DFT results

Within rev-vdW-DF2, Ru(acac)3 adsorbed on Ru(10-15) precovered with 1.2 acac per nm² (1.69 nm² cell, acac: acetylacetonate) (remark: this method missed its lab check on clean surfaces) is found to have an adsorption energy (negative if bound) of -4.58 eV and a change in adsorption energy from the clean surface (positive if weaker) of 1.02 eV.